W self-diffusion along the coherent interface of W(001) with TiN(001), commensurate 1:1 interface supercell, rotated 0°, TiN strained 5.9%/5.9% by PBEsol (remark: the same calculation in r2SCAN missed its lab check; an idealized interface; the path in the bulk is nearly flat, and its top is unsure) → change in diffusion activation energy from bulk to boundary (direction of lowest activation energy) 0.39 eV
Ga vacancy containing 3 extra H near the interface of an amorphous Al2O3 film on amorphous InGaZnO4, 2.2 Å into the a-InGaZnO4 from interface 1 by HSE06 (remark: one site in one model; the passivant doesn't stay bonded at the defect; the defect moves or rebonds away from this site; its depth differs with its charge) → net spin magnetic moment in charge state 0 0.00 Bohr magnetons
the reaction OCFO* → CO2* + F* on Cu(111) by optB88-vdW//rev-vdW-DF2 (remark: not checked against measurements) → reaction energy relative to isolated adsorbed species, without coadsorbate interactions -0.19 eV
4H-silicon carbide, carbon-boron pair (C_Si–B_Si), 4H polytype, +1 charge state, Si site with 4 C neighbors at 1.88–1.89 Å by r²SCAN (remark: such values missed their lab check; the frozen core may make Si's shifts 10 to 20% too large) → initial-state Si 2p core-level binding-energy shift relative to the perfect crystal (single atom 2.5 Å from the defect center, lower value of the 2 inequivalent sites at that distance) 0.36 eV, initial-state Si 2p core-level binding energy shift relative to the pristine crystal for an atom 2.5 Å from the defect center (higher value of 2 inequivalent site types at that distance) 0.42 eV, initial-state chemical shift of the Si 2p binding energy with respect to the defect-free host, averaged over 2 atoms located 2.8 Å from the center of the defect 0.59 eV, initial-state Si 2p core-level binding-energy shift relative to the perfect crystal (single atom 3.8 Å from the defect center, lower value of the 2 inequivalent sites at that distance) 0.36 eV, initial-state Si 2p core-level binding energy shift relative to the pristine crystal for an atom 3.8 Å from the defect center (higher value of 2 inequivalent site types at that distance) 0.42 eV, initial-state chemical shift of the Si 2p binding energy with respect to the defect-free host, averaged over 2 atoms located 4.1 Å from the center of the defect 0.33 eV
C on Si's site near the interface of nitrided SiO2 on the polar faces of 4H-SiC, 3.9 Å into the 4H-SiC from interface 2, the C face, (000-1), of 4H-SiC against nitrided SiO2, at a site bonded to 4 C by HSE06 (remark: one site in one model; one charge is only metastable; this method missed its lab check; includes rebonding) → 1D configuration coordinate offset ΔQ, charge states 0/-2 3.8 amu^½ Å
solid Mo(C5H8N2)(CO)5 (C5H8N2 has SMILES Cn1[c-][n+](C)cc1), molecular crystal, space group Cc, 4 formula units per primitive cell, hypothetical packing copied from the Cr analogue by rev-vdW-DF2 → mass density 1.799 g/cm³, lattice repeat distance along the unique axis 10.318 Å, wavenumber of the lowest-lying optical phonon at the Brillouin zone center 29 1/cm
clean Si(001)-(2×1) surface, band of the torsion of BH2 bonded to Si (one mode per cell) at the reacting site after the step BH3(g) → BH2* + H* (at the two atoms of one dimer (bare Si and bare Si)), A_cell = 2.4 nm² by r²SCAN+rVV10 (remark: not checked against measurements; the product may have lower forms) → infrared band strength per cell for out-of-plane polarisation 0.0 km/mol
Mo(CH2CHCH2)4 adsorbed on Mo(110) precovered with 11.4 O per nm², 1.75 nm² cell by optB88-vdW//rev-vdW-DF2 (remark: the same calculation in rev-vdW-DF2 missed its lab check on clean surfaces; the layer has a lower arrangement that the search missed; it binds differently on the clean surface) → coverage-induced change in adsorption energy from the clean surface (positive if weaker) 0.93 eV
HZO (space group Pc, no. 7), tungsten-silicon pair (W_Hf–Si_Hf), polar orthorhombic phase, Hf and Zr in alternate (001) planes, charge +1, spin 1/2, about C1 symmetry, nucleus: O with 1 W at 2.08 Å and 2 Zr at 2.11 to 2.17 Å, 2.08 Å from the atom with the most spin by PBEsol on HSE06 geometries → isotropic hyperfine parameter a for ¹⁷O 0.40 MHz, ¹⁷O anisotropic hfi parameter (A∥ − a)/2 -5.55 MHz, ¹⁷O nuclear quadrupole coupling e²Qq/h -1.52 MHz, Voronoi spin population of the atom 0.044 electrons
amorphous In-Zn oxide (In:Zn = 1:3), nearest metal to an H on metal at interstitial H (charge -1) by HSE06 ΔSCF on r²SCAN geometries (remark: not checked against measurements; a learned potential made the glass; some sites may ionize in a larger cell; some sites aren't minima in HSE06; some sites include a lasting rearrangement of the glass; most sites probably have a lower form) → Zn 2p ΔBE spread (1σ over the 26 selected sites that are Zn) 0.26 eV
P on Si's site with added H near the interface of pseudomorphic Si0.5Ge0.5 on Si(001), at a depth of 3.4 Å in the Si from interface 1 by r²SCAN (remark: one site in one model; not checked against measurements) → energy gain on capture of a free H atom (positive if bound) without change of the charge state +1 0.78 eV
the aqueous cleavage of the Ge-N bond of GeF3-NH2 (a cluster model of the oxidised surface of a nitride of Ge) by OH⁻, 3 further explicit waters, etchant at 1 mol/L, associative path by B3LYP-D4/C-PCM (remark: this method missed its lab check) → ΔG at 25 °C from the lower to the upper of the two points defining the ωB97M-V barrier 49.6 kJ mol⁻¹
RhCl(CO)2 adsorbed on Si-terminated MnP-type RhSi(011) (axes b < a < c) precovered with 7.6 CH3 per nm², lateral cell area: 1.58 nm² by rev-vdW-DF2 (remark: the surface itself rearranges; the layer rearranges into a higher form than its reference, and a lower one may exist; the search may have missed a lower arrangement of the layer) → q_Bader(ads) -1.14 e, adsorption-induced work function shift Δφ 0.70 eV, highest adsorbate normal-mode frequency (harmonic approximation) 1835 1/cm
Si-N cleavage by aqueous HF/HCl in a Si(CH3)3-NHSiH3 cluster representing SiCN, 3 extra explicit H2O, [preassociated etchant] = 1 M, direct route, no adduct by ωB97M-V/C-PCM//B3LYP-D4 (remark: this method missed its lab check; ωB97M-V's Si-N barriers are far below those from measured etch rates) → overall free-energy barrier ΔG‡ (25 °C, largest climb from the reactants or any earlier minimum) 38.6 kJ mol⁻¹, common logarithm of the transition-state theory (TST) rate per bond per second with 1 molar pre-associated etchant at 25 °C 6.0
C-type yttrium(III) oxide, scandium-for-yttrium substitution (Sc_Y), ground-state configuration in each charge state by HSEsol (remark: the supercell may bias an open shell's anisotropy; not checked against measurements) → min. slope of formation energy vs. (001) biaxial tensile strain across orientational variants of the defect, q = +1, E_F = VBM -14 meV/%, largest (most positive) strain derivative of the formation energy among defect orientations, (001) biaxial tension, charge state +1, Fermi level at the valence band maximum 110 meV/%, minimum ∂E_form/∂ε over orientations, uniaxial tension along [110] with lateral relaxation, charge state +1, Fermi level at E_v -15 meV/%, max. dE_f/dε over orientations (uniaxial stress ∥ [110], tensile ε > 0, q = +1, E_F = E_VBM) 48 meV/%
gas-phase ligand exchange TaCp(CO)4 + Al(CH3)3 → Ta(CH3)(CO)4 + Al(CH3)2Cp by ωB97X-D3(BJ) → entropy of reaction at 298 K and 1 bar 18.7 J/(mol K), ΔZPVE from reactants to products -5.9 kJ mol⁻¹
amorphous In-Ga-O with In:Ga = 1:2, Ga atom (bonded to 5 O; 2.66 Å from the defect) at an O vacancy holding one H (charge +1; as H on metal; the missing O was bonded to 2 Ga; nearest metals Ga at 1.8 Å, Ga at 2.0 Å, Ga at 2.7 Å, In at 3.3 Å and In at 3.6 Å) by LAK on r²SCAN geometries (remark: such values missed their lab check; a learned potential made the glass) → quadrupole interaction constant C_Q of the ⁷¹Ga nucleus 16.3 MHz
hydroxylated rutile SnO2(110), with 4.7 terminal OH and 4.7 bridging OH per nm², ordered monolayer of the aminosilane C16H37NSi (O-H* + R-SiMe2(NMe2) → O-SiMe2R* + HNMe2, R = dodecyl), 2.33 molecules per nm², 1 per cell by optB88-vdW on rev-vdW-DF2 geometries (remark: this kind of calculation missed its lab check; sensitive to the slab's thickness; such changes were mostly too negative) → surface-dipole contribution to the work function change on coating (vacuum-level step, no band bending) -0.16 eV
diffusion of the pair of substitutional Ti and a vacancy on Ni sites along the Σ7 (321)[-111] symmetric tilt grain boundary in CsCl-type NiAl by r²SCAN (remark: not checked against measurements) → E_seg relative to the same defect in bulk NiAl (negative = bound) -1.21 eV
clean monoclinic HfO2(001) surface, surface Hf atom (bonded to 4 O, and to 2 O of the adsorbate; 0.8 Å below the adsorbate-free surface's top heavy atom) beside reacted H2O2 (split into HO2 (on Hf) and H (on O)), adsorbate coverage of 0.95 per nm² by r²SCAN on r²SCAN+rVV10 geometries (remark: the surface is metastable, as it has a lower form; other products may be lower) → ground-state Bader charge of Hf 2.57 e, Bader charge on core-ionised Hf, counting the hole's positive charge 2.71 e
beta-silicon nitride, palladium-for-silicon substitution (Pd_Si), charge -3, spin 1/2, about C1 symmetry, nucleus: Pd with 4 N at 2.01 to 2.26 Å and 1 Si at 2.41 Å, part of the defect and with the most spin by DD-PBE0 on HSE06 geometries (remark: transition-metal guests' couplings missed their lab check; the orbital term is left out, and may be large) → ¹⁰⁵Pd isotropic hyperfine coupling constant A_iso -21.7 MHz, b(¹⁰⁵Pd) [A∥ = a + 2b] 31.8 MHz
TiF3 adsorbed on Si/Ti-terminated Ti5Si3(0001) by detailed balance with unit sticking on rev-vdW-DF2 (remark: this method missed its lab check on binding energies; the program warned about an electronic state) → common logarithm of the desorption rate coefficient k_des in s⁻¹ at 200 °C -19.1, common logarithm of the desorption rate coefficient k_des in s⁻¹ at 300 °C -12.7, common logarithm of the desorption rate coefficient k_des in s⁻¹ at 400 °C -8.2
diffusion of subsurface Cl toward the Ti(0001) surface, initial state: most stable subsurface site down to 2.15 Å, final state: most stable surface site, 1.9 Cl atoms nm⁻² by BEEF-vdW + harmonic transition-state theory on rescaled rev-vdW-DF2 geometries and vibrations (remark: not checked against measurements; magnetic, but relaxed without spin) → common logarithm of the first-order rate constant (s⁻¹) at 200 °C 11.9, common logarithm of the first-order rate constant (s⁻¹) at 300 °C 12.1, common logarithm of the first-order rate constant (s⁻¹) at 400 °C 12.2
W (space group Pm-3n), Ta migration by the vacancy mechanism, on W's site, paired with a vacancy of W by r²SCAN (remark: not checked against measurements) → migration barrier E_m (∥ [100]) 3.28 eV, E_m (3D), upper bound 3.40 eV, highest saddle-point energy for solute jumps, relative to the most stable solute–vacancy pair 1.20 eV, solute–vacancy binding energy (positive = attractive) 0.13 eV
Si3N4 on polar-face Al0.25Ga0.75N, Si atom (bonded to 4 N at 1.71 to 1.87 Å; 1.9 Å from the defect's centre; 1.2 Å into the amorphous Si3N4 from the interface at the N face (000-1) of Al0.25Ga0.75N) at an N dangling bond (backed by two Ga and one Al) (charge -1; 0.7 Å into the Al0.25Ga0.75N from the interface at the N face (000-1) of Al0.25Ga0.75N) in a stack by HSE06 (remark: one small model of the interface; the defect has rebonded away from its first site) → Si IAO charge (ground state) 1.44 e
Al1 Ga1 Sb2 (space group P-4m2, no. 115), zirconium-for-aluminum substitution (Zr_Al), chemically ordered alloy, growth conditions giving the lowest formation energy, Δμ(Zr) = -1.65 eV, Δμ(Al) = -0.26 eV with respect to elemental Zr and Al by r²SCAN+rVV10 with HSE06 band edges (remark: not checked against measurements) → defect formation energy at the valence band maximum (q = +1) 1.98 eV, defect formation energy at the valence band maximum (q = 0) 2.64 eV, defect formation energy at the valence band maximum (q = -1) 3.83 eV, defect formation energy at the valence band maximum (q = -2) 5.78 eV, formation energy (E_F = E_g/2) 2.52 eV
the aqueous cleavage of the Si-Si bond of SiH3-SiH3 (a cluster model of silicon) by HF2⁻, 2 further explicit waters, etchant at 1 mol/L, associative path by r²SCAN-D4/SMD//B3LYP-D4 (remark: this method missed its lab check; no saddle was found, so a constrained structure stands in for it) → free energy of the second transition state (Si–Si bond breaking) with respect to the isolated reactants at 25 °C 98.3 kJ mol⁻¹
wurtzite AlN co-doped with Zn (8.33% of cation sites) and Zr (8.33% of cation sites), (0001) film, 0% biaxial strain, one Al40Zn4Zr4N48 SQS, lowest-barrier unconstrained switching path found, 48 f.u. by r²SCAN (remark: not checked against measurements) → ferroelectric switching barrier 83.5 meV per formula unit
initially bare Ge(100), with buckled dimers (p(2×2)), then modified (added Br: 6.3 per nm²), recoil ejection of Br from the surface, kick along the outward normal to the Br atom, which has 1 Br-Ge bond to the surface and is outermost, 1.28 nm² cell at 0 K, one trajectory after a recoil of 3.941 eV by r²SCAN molecular dynamics → net upward shift of the bromine atom 17.28 fs into the trajectory 0.51 Å, net upward shift of the bromine atom 38.39 fs into the trajectory 1.04 Å, net upward shift of the bromine atom 64.73 fs into the trajectory 1.57 Å, net upward shift of the bromine atom 98.61 fs into the trajectory 2.08 Å, net upward shift of the bromine atom 134.61 fs into the trajectory 2.52 Å
a-InGaZnO4 at a low density of 4.75 g/cm³, O atom (bonded to 1 In and 3 Zn; 2.50 Å from the defect) at an O vacancy holding one H (charge -1; as H on metal; the missing O was bonded to 3 In; nearest metals In at 1.7 Å, In at 1.7 Å, In at 2.2 Å, Zn at 3.1 Å and Zn at 3.3 Å) by r²SCAN (remark: such values missed their lab check; a learned potential made the glass; it may ionize in a larger cell; metals trap two of the electrons, and in HSE06 such forms are almost never as stable as charge +1) → C_Q(¹⁷O) 2.55 MHz, quadrupole asymmetry parameter η 0.77
CuAu-I ordered InGaAs2, vacancy-tin pair (V_In–Sn_In), ordered alloy, lowest-energy configuration for each charge state by r²SCAN (remark: not checked against measurements) → lowest principal value of the defect elastic dipole, q = -2, Fermi energy at the valence-band maximum (expansion positive) -12.5 eV, P_2 (principal elastic dipole components ordered P_1 ≤ P_2 ≤ P_3, positive = expansive), q = -2, E_F = E_VBM -12.4 eV, P_1 in the -2 charge state for E_F = E_v (elastic dipole principal values ordered P_1 ≥ P_2 ≥ P_3, positive for dilatation of the crystal) -6.0 eV
amorphous indium gallium zinc oxide with an atomic ratio of In:Ga:Zn = 1:2:1, O atom (bonded to 1 In, 2 Ga and 1 Zn; 3.46 Å from the defect) at interstitial H (charge +1; as a hydroxyl; nearest metals In at 2.6 Å, Zn at 2.7 Å, In at 2.8 Å, Zn at 2.9 Å and In at 3.0 Å) by LAK on r²SCAN geometries (remark: such values missed their lab check; a learned potential made the glass; the sign means little, as η is near 1) → C_Q(¹⁷O) 2.55 MHz